Computed values

At the r²SCAN level, Ca4AuZn3 (Pmm2) shows a bulk modulus of 39 GPa. At the r2SCAN+rVV10 level, Ba2P2S5 (Pca21) shows a bulk modulus of 31 GPa. At the r²SCAN level, PbBaSi2O6 (P2_1) shows a bulk modulus of 41 GPa. At the r2SCAN+rVV10 level, La4Bi2O (I4mm) shows a bulk modulus of 61 GPa. At the r²SCAN level, Sc35CaSb18P18 (P3m1) shows a bulk modulus of 84 GPa. According to r²SCAN, NiLa4LiO8 (Cmmm) has a bulk modulus of 149 GPa. At the r²SCAN level, Cu4BaP2 (R-3m) shows a bulk modulus of 94 GPa. At the r²SCAN level, Na2Ti6O13 (C2/m) shows a bulk modulus of 129 GPa. According to r2SCAN+rVV10, Pt3YGe (P4mm) has a bulk modulus of 136 GPa. At the r²SCAN level, InAu3Pd4 (I4/mmm) shows a bulk modulus of 160 GPa. According to r²SCAN, Sn8CrZn7Cu16S32 (C2) has a bulk modulus of 76 GPa. According to r2SCAN+rVV10, BeCd3Se4 (I-42m) has a bulk modulus of 60 GPa. At the r²SCAN level, Zn3Ru4O12 (Im-3) shows a bulk modulus of 229 GPa. At the r2SCAN+U level, V16Zn15YO48 (P1) shows a bulk modulus of 139 GPa. According to r²SCAN, Rh3Ti2Ca (P4/mmm) has a bulk modulus of 131 GPa. According to r²SCAN, ZnCu2SiTeSe3 (P1) has a bulk modulus of 66 GPa. At the r²SCAN level, AlPtCa (Pnma) shows a bulk modulus of 90 GPa. At the r2SCAN+rVV10 level, C4P2F12 (P-1) shows a bulk modulus of 12 GPa. At the r2SCAN+rVV10 level, Al2Mg6Sr (P4/mmm) shows a bulk modulus of 41 GPa. According to r2SCAN+rVV10, N8O16AuAs7F48 (P-1) has a bulk modulus of 21 GPa. According to r2SCAN+rVV10, YNa5O4 (Pmmn) has a bulk modulus of 53 GPa. At the r2SCAN+rVV10 level, Sn6PtBa2 (Amm2) shows a bulk modulus of 47 GPa. At the r²SCAN level, Pd5AuTe (P4/mmm) shows a bulk modulus of 149 GPa. According to r²SCAN, Zr2NiN2 (I4/mmm) has a bulk modulus of 240 GPa. At the r2SCAN+rVV10 level, RuB26N27 (Cm) shows a bulk modulus of 141 GPa. At the r2SCAN+rVV10 level, In5Ba2P5 (Pnma) shows a bulk modulus of 53 GPa. At the r²SCAN level, Pb2Pd3Te (Cmcm) shows a bulk modulus of 93 GPa. According to r²SCAN, Al4CoFe3 (P4/mmm) has a bulk modulus of 145 GPa. At the r²SCAN level, calcium orthogermanate (Fd-3m) shows a bulk modulus of 139 GPa. At the r²SCAN level, half-Heusler MgLiSb shows a bulk modulus of 40 GPa. At the r2SCAN+rVV10 level, GeSe3 (P2_1/m) shows a bulk modulus of 21 GPa. When GeSe3 (amorphous) is measured, the bulk modulus is 12.3 GPa (293 K). According to r2SCAN+rVV10, BiY4Te3 (I4/mmm) has a bulk modulus of 67 GPa.